At the PBEsol level, rhombohedral InZnRhSr (R3m) shows a bulk modulus K of 57 GPa.

According to PBEsol, Ti4CN3 (P2/c) has a bulk modulus K of 291 GPa.

At the PET-OMat-S (machine-learned potential) level, trigonal Ba2SeH2 (P-3m1) shows a bulk modulus K of 31 GPa.

At the PBEsol level, tetragonal Nb2TaSi2 (P4/mbm) shows a bulk modulus K of 212 GPa.

At the r2SCAN level, Cu2ZnSiS2Se2 (C2) shows a bulk modulus K of 80 GPa.

At the HSE06 level, rhombohedral Bi2LiK2Rb3 (R-3m) shows a bulk modulus K of 12 GPa.

At the MACE-MPA-0 (machine-learned potential) level, monoclinic Au2Rh3IrLa4 (Cm) shows a bulk modulus K of 81 GPa.

According to MACE-MPA-0 (machine-learned potential), cubic Fe3MnTe4 (P-43m) (remark: not the ground state) has a bulk modulus K of 11 GPa.

According to rVV10, TlAu3O6 (C2/m) has a bulk modulus K of 78 GPa.

According to SevenNet-l3i5+D3(BJ) (machine-learned potential), Ca8Bi3AsO2 (Amm2) has a bulk modulus K of 48 GPa.

At the PET-OMAD-S (machine-learned potential) level, trigonal TlPbCsCl6 (P312) shows a bulk modulus K of 11 GPa.

According to PBEsol, YCoGa (P-62m) has a bulk modulus K of 110 GPa.

According to PBEsol, FeCo5Ga6 (Immm) has a bulk modulus K of 203 GPa.

At the r²SCAN+rVV10 level, monoclinic PbSe (lead selenide) (C2/m) shows a bulk modulus K of 23 GPa. When PbSe (cubic, Fm-3m) is measured, the bulk modulus is 47.7 GPa (from elastic constants).

According to PBEsol, monoclinic Bi2Te2O7 (C2/m) has a bulk modulus K of 37 GPa.

At the SevenNet-0 (machine-learned potential) level, monoclinic InAlPt3Pd3 (C2/m) shows a bulk modulus K of 186 GPa.

At the PBEsol level, monoclinic Ba2N2At (C2/c) shows a bulk modulus K of 36 GPa.

At the HISS level, trigonal Pt4Rh7Ru (P-3m1) shows a bulk modulus K of 296 GPa.

At the PET-OMAD-S (machine-learned potential) level, cubic Zn7Pt (Fm-3m) shows a bulk modulus K of 111 GPa.

At the SevenNet-0 (machine-learned potential) level, MgCu9Sn2 (R-3m) shows a bulk modulus K of 101 GPa.

According to SevenNet-l3i5 (machine-learned potential), tetragonal GaAl3Cu8Y2 (P-4m2) has a bulk modulus K of 111 GPa.

At the PBEsol level, monoclinic Sn2Ge3C (Cm) shows a bulk modulus K of 69 GPa.

At the SevenNet-0 (machine-learned potential) level, Sr2YS3 (P-3m1) shows a bulk modulus K of 54 GPa.

At the PBEsol level, triclinic GaInTeS5 (P1) (remark: doubtful: it relaxed to a cell whose proportions differ from the given one's by over 8%) shows a bulk modulus K of 16 GPa.